{"formula": "InSn2Sb3", "sg": "I4/mmm", "case": "Te substituting for Sb (next to 1 In and 5 Sn), 1 in 15", "xc": "r²SCAN", "substitution energy E_sub [eV]": -0.6}